{"compound": "aqueous cleavage of the Ge-Ge bond of GeH-Ge at a corner of a ten-atom cage cut from germanium and capped with H, as on a (111) face (a cluster model of germanium) by F⁻", "system": "3 further explicit waters, etchant at 1 mol/L, an alternative to the lowest path found, direct path with no adduct", "method": "PBE0-D3(BJ)/SMD//B3LYP-D4", "remark": "this method missed its lab check; rough, as a constrained structure stands in for a saddle; ωB97M-V's barriers for Ge and SiGe are far above those from measured etch rates", "ΔG‡ at 25 °C (maximum rise in G from the reactants or any prior minimum) [kJ/mol]": 172.9}
{"compound": "Al silicate Si-O scission by F⁻(aq) (cluster model SiF₃-OAl(OH)₂(H₂O))", "system": "3 further explicit waters, etchant at 1 mol/L, an alternative to the lowest path found, associative path", "method": "LC-ωPBE-D3(BJ)/SMD//B3LYP-D4", "remark": "this method missed its lab check; the metal has fewer neighbors than in many solids, so may react far more easily than its film; the metal may hold too few waters; forms with a further bridge, which can be much lower, were left out", "ΔG‡ at 25 °C (maximum rise in G from the reactants or any prior minimum) [kJ/mol]": 41.5}
{"compound": "water attack on the B-N bond of the boron nitride model cluster B(NH₂)(OH)-NHB(NH₂)₂, facilitated by H₃PO₄, in aqueous solution", "system": "3 further explicit waters, etchant at 1 mol/L, an alternative to the lowest path found, associative path", "method": "ωB97M-V/SMD//B3LYP-D4", "remark": "this method missed its lab check", "ΔG‡ at 25 °C (maximum rise in G from the reactants or any prior minimum) [kJ/mol]": 48.1}
{"compound": "aqueous-phase hydrolysis of the Ge-O linkage by water in the Ge(SiH₃)₃-OH cluster representing SiGe", "system": "3 further explicit waters, in pure water, an alternative to the lowest path found, associative path", "method": "LC-ωPBE-D3(BJ)/SMD//B3LYP-D4", "remark": "this method missed its lab check", "ΔG‡ at 25 °C (maximum rise in G from the reactants or any prior minimum) [kJ/mol]": 111.0}
{"compound": "aqueous etch step in which H2O, aided by the F⁻ ion, breaks the Si-O bond of the SiO₂ model cluster Si(OSiH₃)₃-OH", "system": "3 further explicit waters, etchant at 1 mol/L, associative path", "method": "PBE0-D3(BJ)/SMD//B3LYP-D4", "remark": "this method missed its lab check", "ΔG‡ at 25 °C (maximum rise in G from the reactants or any prior minimum) [kJ/mol]": 69.8, "lg(k/s⁻¹) per bond from Eyring theory at 25 °C and c(etchant) = 1 mol/L": 0.6}
{"compound": "joint attack of aqueous HF and H₃O⁺ on cluster-modeled low-k organosilicate (Si(OSiH₃)(OH)₂-CH₃) with Si-C bond rupture", "system": "3 further explicit waters, etchant at 1 mol/L, its parts already together, associative path", "method": "PBE0-D3(BJ)/SMD//B3LYP-D4", "remark": "this method missed its lab check", "ΔG‡ at 25 °C (maximum rise in G from the reactants or any prior minimum) [kJ/mol]": 158.7, "log10 of the reaction rate per bond in 1/s from the Eyring equation at 25 °C with the preassociated etchant complex at 1 M": -15.0}
{"compound": "aqueous cleavage of the Si-O bond of Si(OH)3-OPO(OH)2 (a cluster model of phosphosilicate glass) by F⁻ with NH4⁺", "system": "3 further explicit waters, etchant at 1 mol/L, its parts already together, associative path", "method": "r2SCAN-D4/SMD//B3LYP-D4", "remark": "this method missed its lab check", "ΔG‡ at 25 °C (maximum rise in G from the reactants or any prior minimum) [kJ/mol]": 34.0, "log10 of the reaction rate per bond in 1/s from the Eyring equation at 25 °C with the preassociated etchant complex at 1 M": 6.8}
{"compound": "cluster-model (Si10, H-capped, (100)-like) edge SiF₂-Si bond under oxidation by H₂O₂ with HCl in aqueous solution", "system": "3 further explicit waters, etchant at 1 mol/L, its parts already together, an alternative to the lowest path found, one-step oxidation", "method": "PBE0-D3(BJ)/SMD//B3LYP-D4", "remark": "this method missed its lab check", "ΔG‡ at 25 °C (maximum rise in G from the reactants or any prior minimum) [kJ/mol]": 76.6}
{"compound": "aqueous cleavage of the Si-P bond of SiF3-PH2 (a cluster model of phosphorus-doped silicon) by HF", "system": "3 further explicit waters, etchant at 1 mol/L, associative path", "method": "ωB97M-V/SMD//B3LYP-D4", "remark": "this method missed its lab check", "ΔG‡ at 25 °C (maximum rise in G from the reactants or any prior minimum) [kJ/mol]": 38.3, "lg(k/s⁻¹) per bond from Eyring theory at 25 °C and c(etchant) = 1 mol/L": 6.1, "log_10 of the per-bond second-order Eyring rate constant (M⁻¹ s⁻¹) at 25 °C in the dilute limit": 6.1}
{"compound": "aqueous oxidation of the Si-Si bond of SiH(OSiH3)2-SiH3 (a cluster model of silicon's native oxide) by H2SO5", "system": "3 further explicit waters, etchant at 1 mol/L, its parts already together, an alternative to the lowest path found, multistep oxidation", "method": "PBE0-D3(BJ)/SMD//B3LYP-D4", "remark": "this method missed its lab check", "ΔG‡ at 25 °C (maximum rise in G from the reactants or any prior minimum) [kJ/mol]": 93.6}
{"compound": "aqueous oxidation of the Si-Si bond of SiF3-SiH2BH3⁻ (a cluster model of boron-doped silicon) by HO2⁻", "system": "3 further explicit waters, etchant at 1 mol/L, multistep oxidation", "method": "LC-ωPBE-D3(BJ)/SMD//B3LYP-D4", "remark": "this method missed its lab check; continuum solvation is poor at so high a charge", "ΔG‡ at 25 °C (maximum rise in G from the reactants or any prior minimum) [kJ/mol]": 57.1, "lg(k/s⁻¹) per bond from Eyring theory at 25 °C and c(etchant) = 1 mol/L": 2.8}
{"compound": "Si-H bond breaking of SiH(GeH₃)₂-H, modeling SiGe, by water with the help of H₃PO₄ in aqueous medium", "system": "3 further explicit waters, etchant at 1 mol/L, direct path with no adduct", "method": "ωB97M-V/C-PCM//B3LYP-D4", "remark": "this method missed its lab check", "ΔG‡ at 25 °C (maximum rise in G from the reactants or any prior minimum) [kJ/mol]": 149.0, "lg(k/s⁻¹) per bond from Eyring theory at 25 °C and c(etchant) = 1 mol/L": -13.3}
{"compound": "wet-etch reaction in which liquid water breaks the Ge-Ge bond of germanium modeled as a Ge(GeH₃)(OH)₂-GeH₃ cluster", "system": "no further explicit waters, etchant at 1 mol/L, an alternative to the lowest path found, direct path with no adduct", "method": "ωB97M-V/C-PCM//B3LYP-D4", "remark": "this method missed its lab check; ωB97M-V's barriers for Ge and SiGe are far above those from measured etch rates", "ΔG‡ at 25 °C (maximum rise in G from the reactants or any prior minimum) [kJ/mol]": 179.8}
{"compound": "the aqueous oxidation of the Si-Si bond of Si(OSiH3)(SiH3)(OH)-SiH3 (a cluster model of silicon with oxygen) by peracetic acid", "system": "3 further explicit waters, etchant at 1 mol/L, an alternative to the lowest path found, multistep oxidation", "method": "ωB97M-V/C-PCM//B3LYP-D4", "remark": "this method missed its lab check", "ΔG‡ at 25 °C (maximum rise in G from the reactants or any prior minimum) [kJ/mol]": 89.8}
{"compound": "Si–O bond cleavage in Si(OSiH₃)F₂-OSiH₃ (a cluster model of SiO₂) by H₃PO₄ in aqueous solution", "system": "4 further explicit waters, etchant at 1 mol/L, associative path", "method": "LC-ωPBE-D3(BJ)/SMD//B3LYP-D4", "remark": "this method missed its lab check", "ΔG‡ at 25 °C (maximum rise in G from the reactants or any prior minimum) [kJ/mol]": 55.5, "lg(k/s⁻¹) per bond from Eyring theory at 25 °C and c(etchant) = 1 mol/L": 3.1}
{"compound": "the aqueous cleavage of the Si-N bond of Si(OH)3-NHSi(NH2)3 (a cluster model of silicon nitride) by HF with H3O⁺", "system": "3 further explicit waters, etchant at 1 mol/L, its parts already together, an alternative to the lowest path found, associative path", "method": "ωB97M-V/C-PCM//B3LYP-D4", "remark": "this method missed its lab check; ωB97M-V's Si-N barriers are far below those from measured etch rates", "ΔG‡ at 25 °C (maximum rise in G from the reactants or any prior minimum) [kJ/mol]": 46.1}